First-principles data

When the reaction Ge2H6(g) → GeH3* + GeH3* (dissociative adsorption; GeH3 goes to the Ge adatom and GeH3 to the Ge rest atom) at an adatom and the nearest rest atom (bare Ge and bare Ge) on clean Ge(111)-2×2 with adatoms (1.66 nm² cell) is calculated with HSE06-D3(BJ)//r2SCAN+rVV10 (remark: r2SCAN+rVV10 missed its lab check on barriers), the Ea (relative to the adsorbed state) is 0.87 eV, the relative energy of the transition state (zero = separated reactants) is 0.28 eV, the energy barrier of the reverse step is 1.88 eV and the max(Ej − Ei) over all states i and later states j of the reaction path is 0.87 eV.
When the reaction O-AlMe(OiPr)* + H2O → O-Al(OH)(OiPr)* + CH4 (co-reactant's ligand exchange; following O-H* + AlMe2(OiPr) → O-AlMe(OiPr)* + CH4; the grafted Al is bonded to one O and one OH of the surface) on α-cristobalite SiO2(101) with 4.9 single silanols per nm² (1.63 nm² cell) is calculated with ωB97M-V//r2SCAN+rVV10 (remark: r2SCAN+rVV10 missed its lab check on barriers; a lower path may exist), the Ea (relative to the adsorbed state) is 1.29 eV, the relative energy of the transition state (zero = separated reactants) is 0.48 eV and the backward barrier from the adsorbed products is 2.08 eV.
When the reaction SiCl4(g) + H* → SiCl3* + HCl(g) (exchange with a surface group; the two bonds swap partners) at a surface Si atom on H/Si(111) (computational cell spanning 1.15 nm^2) is calculated with RPBE//r2SCAN+rVV10 (remark: not checked against measurements), the forward barrier from the adsorbed state is 3.09 eV, the transition state energy ETS referenced to the non-interacting reactants is 3.25 eV, the backward activation energy from the adsorbed product complex is 2.20 eV and the overall barrier for reaction and desorption, taken as the largest uphill energy difference from any earlier to any later state is 3.25 eV.
We ran RPBE//r2SCAN+rVV10 on the reaction O-H* + O-InMe2* → (O)2InMe* + CH4 (later ligand exchange; following O-H* + InMe3 → O-InMe2* + CH4; the grafted In is bonded to one O and one OH of the surface) on hydroxylated α-Al2O3(0001) surface (15.3 bridging OH nm⁻²) (1.37 nm² simulation cell) (remark: r2SCAN+rVV10 missed its lab check on barriers) and found that its barrier height is 1.13 eV and its backward barrier from the adsorbed products is 1.71 eV.
We ran r2SCAN+rVV10 on the reaction O-H* + AlMe2(OiPr) → O-AlMe2* + iPrOH (AlMe2(OiPr) = isopropoxodimethylaluminium) on a-HfO2 with an OH site density of 6.7 sites/nm² (1.19 nm² periodic slab model) (remark: this method missed its lab check on barriers; includes a rearrangement of the surface; one patch of a glass that a learned potential made) and found that its activation energy Ea referenced to the adsorbed state is 0.47 eV.
We ran rev-vdW-DF2//r2SCAN+rVV10 on the reaction GeH4(g) → GeH3* + H* (dissociative adsorption; GeH3 goes to the Ge atom and H to the Si atom) at two neighbouring rebonded atoms at a step's foot (bare Si and bare Ge) on stepped Si(001)-(2×1) with rebonded SB steps, H-terminated except at the reaction site (4.73 nm² simulation cell) (remark: r2SCAN+rVV10 missed its lab check on barriers) and found that its Ea (relative to the adsorbed state) is 0.12 eV, its relative energy of the transition state (zero = separated reactants) is -0.44 eV and its energy barrier of the reverse step is 1.89 eV.
When the reaction Hf(OiPr)4 → C12H27HfO4* + H* (by C-H scission; Hf(OiPr)4 = tetraisopropoxohafnium) on bare (110) face of tungsten (1.48 nm² periodic slab model) is calculated with rev-vdW-DF2//r2SCAN+rVV10 (remark: r2SCAN+rVV10 missed its lab check on barriers), the activation energy Ea referenced to the adsorbed state is 0.62 eV and the ΔETS (vs. separated reactants) is -2.77 eV.
When the reaction RuCpEt(CO)2 → Ru(C5H5)(CO)2* + Et* (RuCpEt(CO)2 = dicarbonyl(cyclopentadienyl)(ethyl)ruthenium) on a-WO3 with 4.1 OH/nm² (W native oxide model) (1.46 nm² periodic slab model) is calculated with HSE06-D3(BJ)//r2SCAN+rVV10 (remark: r2SCAN+rVV10 missed its lab check on barriers; from a constrained structure, not a true saddle; one patch of a glass that a learned potential made), the activation energy Ea referenced to the adsorbed state is 1.02 eV and the ΔETS (vs. separated reactants) is 0.07 eV.
We ran rev-vdW-DF2//r2SCAN+rVV10 on the reaction SiMe3(NEt2) → C7H18NSi* + H* (by C-H scission, on the surface's metal atoms; SiMe3(NEt2) = (diethylamino)trimethylsilane) on TiN (100), bare (1.16 nm² periodic slab model) (remark: r2SCAN+rVV10 missed its lab check on barriers) and found that its activation energy Ea referenced to the adsorbed state is 1.81 eV and its ΔETS (vs. separated reactants) is 1.02 eV.
When the reaction N-H* + SiH2I2 → N-SiHI2* + H2 (first ligand exchange) on β-Si3N4(0001) with 6.0 NH2 and 6.0 NH per nm² (1.50 nm² cell) is calculated with HSE06-D3(BJ)//r2SCAN+rVV10 with a CCSD(T) cluster correction (remark: r2SCAN+rVV10 missed its lab check on barriers), the forward barrier from the adsorbed state is 1.63 eV, the transition state energy ETS referenced to the non-interacting reactants is 0.87 eV, the backward activation energy from the adsorbed product complex is 2.18 eV and the overall barrier for reaction and desorption, taken as the largest uphill energy difference from any earlier to any later state is 1.63 eV.
When the ligand transfer Cl* + HCOOH → HCOO* + HCl, which hands HCOO to a top Cu atom (originally bonded to 4 Cl) on (001)-oriented CuCl2 surface (in-plane supercell area: 1.67 nm2) is calculated with HSE06-D3(BJ)//r2SCAN+rVV10 (remark: r2SCAN+rVV10 missed its lab check on barriers; a lower magnetic state may exist; its electronic state is in doubt; the saddle may be that of another motion), the activation energy Ea, referenced to the adsorbed state is 2.22 eV, the apparent activation barrier relative to the separated reactants is 1.99 eV, the backward barrier from the adsorbed product state is 1.40 eV and the effective barrier including desorption, defined as the largest rise from any state to a later state is 2.22 eV.
When the reaction O-H* + SnMe4 → O-SnMe3* + CH4 (first ligand exchange) on hydroxylated β-Ga2O3(010) with 5.8 terminal and 5.8 bridging OH/nm² (1.37 nm² simulation cell) is calculated with RPBE//r2SCAN+rVV10 (remark: r2SCAN+rVV10 missed its lab check on barriers), the Ea (relative to the adsorbed state) is 1.40 eV, the relative energy of the transition state (zero = separated reactants) is 1.97 eV, the backward barrier from the adsorbed products is 2.01 eV and the energetic span of the reaction path, desorption included (largest rise from any state to a later one) is 1.97 eV.